Calculated properties

W2SeTe3 (space group No. 164) by HSE06 -> calculated widest band gap in the vicinity of the Fermi level 0.877 eV, calculated ε(lowest unoccupied) − ε(highest occupied) 0.877 eV